Relaxed structures from a DFT study of Co on Mg's site in MgZnSe2 (P-4m2)

They can include metastable forms and reference structures, such as a clean host or a free molecule. Learned potentials proposed many of the starting structures, and made any amorphous part.

A periodic cell (CoMg11Se24Zn12, charge +2, net moment 1 μB), relaxed in DD-RSH-CAM:
48
Lattice="-4.0806 -8.1612 -5.8158 4.0806 -8.1612 5.8158 -8.1612 4.0806 5.8158" pbc="T T T"
Zn -6.158 -6.145 -2.889
Se -2.041 -12.237 -1.497
Se -6.12 -8.167 -1.501
Se -2.04 -8.159 -1.471
Se -6.179 -4.096 -1.518
Se -2.086 -4.087 -1.511
Mg -4.094 -12.229 0.005
Mg -4.095 -8.165 0.022
Co -12.233 -4.082 -0.004
Mg -8.205 -4.094 0.037
Mg -4.127 -4.095 0.016
Se -0.009 -14.354 1.512
Se -4.073 -10.208 1.525
Se 0.008 -10.222 1.526
Se -8.173 -6.138 1.516
Se -4.08 -6.126 1.513
Se 0.022 -6.082 1.521
Se -8.176 -2.037 1.493
Se -4.092 -2.045 1.488
Se -0.01 -1.983 1.514
Zn -6.126 -10.176 2.902
Zn -2.041 -10.208 2.929
Zn -10.18 -6.092 2.916
Zn -6.116 -6.111 2.909
Zn -2.039 -6.101 2.9
Zn -10.18 -2.066 2.911
Zn -6.131 -2.053 2.897
Zn -2.085 -2.027 2.915
Se -6.196 -12.249 4.29
Se -6.095 -8.163 4.304
Se -1.976 -8.153 4.279
Se 2.116 -8.163 4.294
Se -6.123 -4.077 4.302
Se -2.026 -4.069 4.292
Se -6.127 0.001 4.284
Mg -8.135 -8.183 5.789
Mg -4.035 -8.172 5.789
Mg 0.043 -8.161 5.838
Mg -8.137 -4.075 5.815
Mg -4.077 -4.074 5.783
Mg -8.166 0.027 5.762
Mg -4.094 0.007 5.798
Se -4.077 -6.122 7.285
Se -0.002 -6.113 7.313
Se -4.063 -2.038 7.304
Zn -6.086 -6.156 8.697
Zn -2.059 -6.147 8.697
Zn -6.077 -2.003 8.697

A periodic cell (CoMg11Se24Zn12, charge +1, net moment 4 μB), relaxed in DD-RSH-CAM:
48
Lattice="-4.0806 -8.1612 -5.8158 4.0806 -8.1612 5.8158 -8.1612 4.0806 5.8158" pbc="T T T"
Zn -6.158 -6.123 -2.894
Se -2.047 -12.233 -1.506
Se -6.119 -8.158 -1.513
Se -2.044 -8.172 -1.495
Se -6.151 -4.088 -1.508
Se -2.068 -4.093 -1.527
Mg -4.09 -12.225 0.002
Mg -4.09 -8.174 0.016
Mg -8.182 -4.101 0.018
Mg -4.105 -4.097 -0.002
Se -0.015 -14.335 1.494
Se -4.086 -10.209 1.534
Se 0.004 -10.209 1.528
Se -8.154 -6.138 1.511
Se -4.077 -6.128 1.506
Se 0.011 -6.096 1.501
Se -8.166 -2.046 1.492
Se -4.081 -2.041 1.481
Se 0.009 -1.991 1.476
Zn -6.143 -10.174 2.905
Zn -2.043 -10.197 2.927
Zn -10.174 -6.114 2.91
Zn -6.109 -6.125 2.911
Zn -2.036 -6.111 2.896
Zn -10.171 -2.077 2.911
Zn -6.12 -2.057 2.893
Zn -2.073 -2.014 2.9
Se -6.181 -12.252 4.329
Se -6.11 -8.166 4.324
Se 2.098 -8.156 4.321
Se -2.004 -8.146 4.302
Se -6.119 -4.084 4.304
Se -2.023 -4.06 4.279
Se -6.12 -0.01 4.288
Mg -8.16 -8.162 5.796
Mg -4.051 -8.162 5.805
Mg 0.02 -8.145 5.831
Mg -8.149 -4.079 5.818
Mg -4.066 -4.07 5.789
Mg -8.165 0.003 5.769
Mg -4.086 -0.006 5.807
Se -4.071 -6.111 7.305
Se -0.011 -6.107 7.322
Se -4.081 -2.044 7.319
Zn -6.089 -6.151 8.699
Zn -2.052 -6.141 8.713
Zn -6.111 -2.011 8.707
Co -4.084 -4.076 11.624

A periodic cell (CoMg11Se24Zn12, net moment 3 μB), relaxed in DD-RSH-CAM with forces of up to 0.16 eV/Å left:
48
Lattice="-4.0806 -8.1612 -5.8158 4.0806 -8.1612 5.8158 -8.1612 4.0806 5.8158" pbc="T T T"
Zn -6.125 -6.131 -2.92
Se -2.041 -12.227 -1.509
Se -6.121 -8.167 -1.511
Se -2.044 -8.163 -1.506
Se -6.125 -4.09 -1.518
Se -2.051 -4.094 -1.519
Mg -4.079 -12.233 -0.003
Mg -4.085 -8.172 0.005
Mg -8.163 -4.091 -0.006
Mg -4.088 -4.089 -0.009
Mg -0.01 -4.087 -0.013
Se -0.008 -14.298 1.48
Se -4.084 -10.206 1.521
Se 0.005 -10.199 1.509
Se -8.156 -6.126 1.504
Se -4.075 -6.125 1.503
Se 0.016 -6.121 1.505
Se -8.16 -2.047 1.494
Se -4.086 -2.045 1.494
Se -0.001 -2.023 1.472
Zn -6.129 -10.203 2.922
Zn -2.034 -10.201 2.91
Zn -10.206 -6.111 2.893
Zn -6.115 -6.121 2.907
Zn -2.028 -6.119 2.9
Zn -10.207 -2.053 2.89
Zn -6.124 -2.047 2.901
Zn -2.039 -2.034 2.886
Se -6.143 -12.244 4.33
Se -6.112 -8.156 4.314
Se -2.027 -8.156 4.307
Se 2.055 -8.16 4.322
Se -6.12 -4.081 4.309
Se -2.031 -4.072 4.294
Se -6.126 -0.008 4.305
Mg -8.158 -8.154 5.81
Mg -4.067 -8.161 5.814
Mg 0.007 -8.153 5.823
Co 4.075 -8.159 5.81
Mg -8.16 -4.081 5.814
Mg -4.07 -4.075 5.803
Mg -4.085 -0.001 5.81
Se -4.079 -6.116 7.313
Se -0.015 -6.109 7.322
Se -4.076 -2.039 7.317
Zn -6.112 -6.121 8.727
Zn -2.054 -6.12 8.731
Zn -6.107 -2.035 8.731

A periodic cell (CoMg11Se24Zn12, charge -1, net moment 2 μB), relaxed in DD-RSH-CAM:
48
Lattice="-4.0806 -8.1612 -5.8158 4.0806 -8.1612 5.8158 -8.1612 4.0806 5.8158" pbc="T T T"
Zn -2.078 -10.198 -2.93
Zn -6.056 -6.117 -2.941
Zn -2.077 -6.124 -2.927
Se -2.03 -12.245 -1.516
Se -6.118 -8.162 -1.508
Se -2.035 -8.163 -1.495
Se -6.128 -4.086 -1.493
Se -2.037 -4.076 -1.519
Mg -4.06 -12.256 0.003
Mg 0.003 -12.302 0.016
Mg -8.158 -8.156 -0.002
Mg -4.081 -8.171 0.002
Mg -8.209 -4.085 -0.016
Mg -4.075 -4.071 -0.009
Mg -0.003 -4.013 0.011
Se 0.02 -14.344 1.475
Se -4.085 -10.211 1.511
Se -0.01 -10.22 1.48
Se -8.155 -6.121 1.511
Se -4.075 -6.118 1.505
Se -0.003 -6.1 1.471
Se -8.152 -2.048 1.512
Se -4.067 -2.037 1.509
Se 0.024 -1.969 1.467
Zn -2.033 -10.216 2.906
Zn 2.032 -10.186 2.898
Zn -6.12 -6.134 2.911
Zn -2.02 -6.119 2.9
Zn 2.033 -6.135 2.901
Zn -6.111 -2.03 2.906
Zn -1.968 -2.034 2.869
Zn -6.122 -10.268 2.954
Se -6.115 -8.172 4.311
Se -2.041 -8.164 4.305
Se 2.002 -8.16 4.266
Se -6.108 -4.082 4.308
Se -2.024 -4.076 4.305
Se -6.12 0.008 4.309
Se -6.189 -12.244 4.374
Mg -4.077 -8.171 5.822
Mg 0.02 -8.154 5.807
Co 3.95 -8.152 5.759
Mg -8.156 -4.083 5.813
Mg -4.064 -4.079 5.816
Se -4.069 -6.124 7.317
Se 0.006 -6.124 7.335
Se -4.07 -2.037 7.319
Zn -2.033 -6.06 8.764

A periodic cell (CoMg11Se24Zn12, charge -3), relaxed in DD-RSH-CAM:
48
Lattice="-4.0806 -8.1612 -5.8158 4.0806 -8.1612 5.8158 -8.1612 4.0806 5.8158" pbc="T T T"
Zn -2.105 -10.212 -2.942
Zn -6.048 -6.113 -2.933
Zn -2.071 -6.11 -2.921
Se -2.02 -12.242 -1.501
Se -6.113 -8.158 -1.5
Se -2.027 -8.167 -1.506
Se -6.086 -4.084 -1.479
Se -2.005 -4.079 -1.486
Mg 0.008 -12.294 0.027
Mg -4.055 -12.245 0.009
Mg -8.146 -8.165 0.012
Mg -4.069 -8.175 -0.006
Mg -8.14 -4.091 0.003
Mg -4.046 -4.059 0.009
Mg 0.012 -4.039 0.045
Se 0.016 -1.941 1.417
Se 0.024 -14.341 1.47
Se -4.07 -10.2 1.511
Se 0.019 -10.207 1.476
Se -8.16 -6.127 1.521
Se -4.077 -6.123 1.487
Se 0.007 -6.115 1.494
Se -8.15 -2.046 1.51
Se -4.06 -2.036 1.533
Zn -6.114 -10.265 2.948
Zn -2.01 -10.205 2.911
Zn 2.038 -6.173 2.945
Zn -6.113 -6.14 2.92
Zn -2.035 -6.125 2.916
Zn -6.117 -2.026 2.927
Zn -1.942 -2.031 2.876
Zn 2.027 -10.153 2.955
Se -6.115 -8.18 4.333
Se -2.044 -8.164 4.343
Se -6.104 -4.086 4.331
Se -2.019 -4.071 4.319
Se -6.114 0.011 4.336
Se -6.103 -12.247 4.381
Se 2.048 -8.159 4.372
Co -8.148 -12.187 5.751
Mg 0.016 -8.167 5.829
Mg -4.079 -8.145 5.849
Mg -8.158 -4.075 5.816
Mg -4.054 -4.095 5.833
Se 0.025 -6.127 7.323
Se -4.074 -2.052 7.334
Se -4.065 -6.112 7.364
Zn -1.996 -6.069 8.766

A periodic cell (CoMg11Se24Zn12, charge -2, net moment 1 μB), relaxed in DD-RSH-CAM:
48
Lattice="-4.0806 -8.1612 -5.8158 4.0806 -8.1612 5.8158 -8.1612 4.0806 5.8158" pbc="T T T"
Zn -2.1 -10.2 -2.947
Zn -6.046 -6.122 -2.945
Zn -2.095 -6.12 -2.945
Se -2.038 -12.237 -1.515
Se -6.119 -8.159 -1.496
Se -2.047 -8.162 -1.507
Se -6.1 -4.088 -1.5
Se -2.041 -4.085 -1.511
Mg -4.065 -12.253 -0.001
Mg -0.005 -12.29 0.016
Mg -8.16 -8.163 0.004
Mg -4.081 -8.168 0
Mg -0.009 -8.164 -0.012
Mg -8.157 -4.085 -0.008
Mg -4.067 -4.07 0.006
Mg -0.011 -4.031 0.02
Se 0.012 -14.355 1.442
Se 0.006 -1.962 1.44
Se -4.08 -10.209 1.502
Se -0.005 -10.209 1.479
Se -8.163 -6.124 1.505
Se -4.083 -6.122 1.501
Se -0.011 -6.116 1.476
Se -8.156 -2.044 1.508
Se -4.077 -2.04 1.518
Zn -6.118 -10.256 2.933
Zn -2.031 -10.207 2.907
Zn 2.027 -10.172 2.917
Zn 2.021 -6.15 2.916
Zn -6.129 -6.134 2.91
Zn -2.032 -6.124 2.908
Zn -6.122 -2.03 2.917
Zn -1.969 -2.024 2.871
Se -6.121 -8.17 4.318
Se -2.046 -8.162 4.324
Se 1.996 -8.159 4.313
Se -6.114 -4.085 4.32
Se -2.025 -4.071 4.305
Se -6.126 0.005 4.325
Se -6.119 -12.242 4.36
Mg -4.086 -8.163 5.827
Mg 0.001 -8.157 5.832
Mg -4.061 -4.081 5.814
Se -4.072 -6.116 7.323
Se 0.01 -6.114 7.333
Se -4.08 -2.046 7.32
Zn -2.026 -6.073 8.754
Co -4.125 -4.08 11.516

A periodic cell (CoMg11Se24Zn12, charge -3, net moment 2 μB), relaxed in DD-RSH-CAM:
48
Lattice="-4.0806 -8.1612 -5.8158 4.0806 -8.1612 5.8158 -8.1612 4.0806 5.8158" pbc="T T T"
Zn -2.102 -10.212 -2.94
Zn -6.048 -6.117 -2.944
Zn -2.095 -6.112 -2.938
Se -2.028 -12.247 -1.499
Se -6.125 -8.157 -1.505
Se -2.041 -8.162 -1.512
Se -6.103 -4.088 -1.488
Se -2.025 -4.075 -1.5
Mg 0.001 -12.299 0.027
Mg -4.082 -8.164 -0.013
Mg -0.005 -8.163 -0.009
Mg -8.164 -4.085 -0.011
Mg -4.063 -4.071 0
Mg -0.001 -4.022 0.027
Se 0.014 -14.36 1.449
Se 0.008 -1.958 1.446
Se -4.077 -10.2 1.486
Se -0.002 -10.214 1.47
Se -8.176 -6.123 1.503
Se -4.085 -6.123 1.493
Se -0.009 -6.109 1.467
Se -8.165 -2.048 1.506
Se -4.071 -2.038 1.508
Zn -6.111 -10.258 2.928
Zn -2.032 -10.208 2.908
Zn 2.024 -10.168 2.917
Zn 2.017 -6.15 2.914
Zn -6.133 -6.136 2.908
Zn -2.035 -6.124 2.909
Zn -6.121 -2.028 2.912
Zn -1.97 -2.031 2.873
Se -6.127 -8.178 4.32
Se -2.059 -8.165 4.333
Se 2.002 -8.159 4.317
Se -6.112 -4.083 4.322
Se -2.035 -4.072 4.317
Se -6.126 0.014 4.321
Se -6.119 -12.244 4.356
Mg -4.095 -8.161 5.833
Mg 0.002 -8.161 5.817
Mg -4.066 -4.081 5.824
Mg 0.012 -4.091 5.813
Mg -4.082 -0.003 5.818
Se -4.073 -6.117 7.33
Se 0.019 -6.126 7.316
Se -4.084 -2.041 7.325
Zn -2.015 -6.069 8.746
Co -4.118 -4.079 11.523

A periodic cell (CoMg11Se24Zn12, charge +3, net moment 2 μB), relaxed in DD-RSH-CAM:
48
Lattice="-4.0806 -8.1612 -5.8158 4.0806 -8.1612 5.8158 -8.1612 4.0806 5.8158" pbc="T T T"
Zn -6.161 -6.145 -2.876
Se -2.044 -12.237 -1.492
Se -6.122 -8.168 -1.491
Se -2.025 -8.163 -1.466
Se -6.188 -4.101 -1.5
Se -2.08 -4.094 -1.518
Mg -4.09 -12.211 0
Mg -4.082 -8.17 0.001
Mg -8.232 -4.096 0.015
Mg -4.122 -4.111 -0.015
Se -0.012 -14.376 1.542
Se 0.002 -10.239 1.534
Se -8.181 -6.128 1.512
Se 0.026 -6.071 1.519
Se -4.085 -2.057 1.502
Se -8.188 -2.044 1.48
Se -0.003 -1.962 1.536
Se -4.069 -10.192 1.568
Se -4.072 -6.13 1.55
Zn -2.021 -10.209 2.941
Zn -6.146 -10.148 2.881
Zn -10.166 -6.092 2.943
Zn -6.132 -6.114 2.888
Zn -2.012 -6.102 2.902
Zn -10.166 -2.078 2.931
Zn -6.145 -2.054 2.86
Zn -2.083 -2.024 2.917
Se 2.135 -8.166 4.249
Se -6.235 -12.249 4.257
Se -6.101 -8.154 4.317
Se -1.934 -8.15 4.296
Se -6.128 -4.073 4.297
Se -2.024 -4.063 4.301
Se -6.14 -0.006 4.274
Mg -8.152 -8.193 5.799
Mg -4.015 -8.173 5.771
Mg 0.085 -8.153 5.842
Co 4.076 -8.161 5.814
Mg -8.138 -4.08 5.843
Mg -4.074 -4.069 5.78
Mg -8.179 0.033 5.765
Mg -4.104 0.01 5.79
Se -4.083 -6.131 7.275
Se 0.001 -6.105 7.336
Se -4.069 -2.027 7.301
Zn -6.091 -6.188 8.68
Zn -2.076 -6.162 8.665
Zn -6.084 -1.974 8.688

A periodic cell (CoMg11Se24Zn12, charge +2, net moment 3 μB), relaxed in DD-RSH-CAM:
48
Lattice="-4.0806 -8.1612 -5.8158 4.0806 -8.1612 5.8158 -8.1612 4.0806 5.8158" pbc="T T T"
Zn -6.154 -6.146 -2.891
Zn -2.036 -6.133 -2.902
Se -2.058 -12.229 -1.515
Se -6.112 -8.173 -1.509
Se -2.039 -8.151 -1.496
Se -6.131 -4.099 -1.516
Se -2.062 -4.088 -1.527
Mg -0.014 -12.253 -0.013
Mg -4.091 -12.221 0.003
Mg -4.08 -8.169 0.005
Mg -0.006 -8.157 0.022
Mg -8.166 -4.094 -0.017
Mg -4.095 -4.101 -0.012
Mg -0.033 -4.058 -0.032
Se -0.006 -14.338 1.496
Se -4.075 -10.197 1.536
Se -0.003 -10.22 1.506
Se -8.169 -6.135 1.516
Se -4.069 -6.129 1.52
Se 0.022 -6.091 1.514
Se -4.088 -2.053 1.498
Se -8.167 -2.048 1.508
Se -0.011 -1.983 1.498
Zn -6.112 -10.184 2.881
Zn -2.029 -10.204 2.923
Zn 2.025 -10.222 2.894
Zn -10.186 -6.08 2.927
Zn -6.103 -6.122 2.877
Zn -2.025 -6.115 2.906
Zn -6.117 -2.055 2.869
Zn -2.076 -2.038 2.908
Se -6.179 -12.242 4.334
Se -6.109 -8.16 4.321
Se -1.993 -8.157 4.302
Se 2.09 -8.161 4.314
Se -6.126 -4.083 4.312
Se -2.026 -4.071 4.295
Se -6.13 0 4.304
Mg -4.029 -8.168 5.789
Mg 0.031 -8.159 5.828
Co 4.06 -8.153 5.808
Mg -4.056 -4.084 5.779
Mg -4.073 -0.008 5.786
Se -4.091 -6.117 7.324
Se -0.004 -6.109 7.327
Se -4.069 -2.046 7.33
Zn -2.053 -6.143 8.68
Zn -6.103 -1.999 8.713

A periodic cell (CoMg11Se24Zn12, charge +2, net moment 5 μB), relaxed in DD-RSH-CAM:
48
Lattice="-4.0806 -8.1612 -5.8158 4.0806 -8.1612 5.8158 -8.1612 4.0806 5.8158" pbc="T T T"
Zn -6.138 -6.151 -2.912
Se -2.048 -12.232 -1.515
Se -6.121 -8.178 -1.504
Se -2.026 -8.157 -1.497
Se -6.138 -4.104 -1.512
Se -2.056 -4.092 -1.522
Mg -4.082 -12.221 -0.019
Mg -4.07 -8.169 -0.019
Mg -8.184 -4.076 0.003
Mg -4.089 -4.103 -0.024
Se -0.005 -14.337 1.492
Se 0.003 -10.224 1.516
Se -8.167 -6.125 1.497
Se -4.074 -6.136 1.535
Se 0.023 -6.103 1.52
Se -4.093 -2.053 1.51
Se -8.166 -2.036 1.495
Se -0.004 -1.995 1.497
Se -4.076 -10.198 1.551
Zn -6.133 -10.179 2.897
Zn -2.015 -10.203 2.912
Zn -10.173 -6.088 2.916
Zn -6.132 -6.114 2.894
Zn -2.015 -6.122 2.896
Zn -10.185 -2.055 2.906
Zn -6.141 -2.049 2.89
Zn -2.061 -2.043 2.888
Se -6.185 -12.243 4.331
Se -6.111 -8.157 4.308
Se -2.001 -8.159 4.315
Se 2.097 -8.155 4.32
Se -6.125 -4.079 4.302
Se -2.037 -4.073 4.301
Se -6.126 0.005 4.3
Mg -8.16 -8.171 5.795
Mg -4.058 -8.157 5.806
Mg 0.04 -8.157 5.82
Co 4.069 -8.162 5.811
Mg -8.149 -4.085 5.831
Mg -4.082 -4.077 5.797
Mg -8.178 0.007 5.782
Mg -4.091 -0.001 5.806
Se -4.094 -6.111 7.311
Se -0.012 -6.099 7.343
Se -4.066 -2.042 7.319
Zn -6.121 -6.139 8.716
Zn -2.085 -6.144 8.694
Zn -6.089 -2.005 8.709
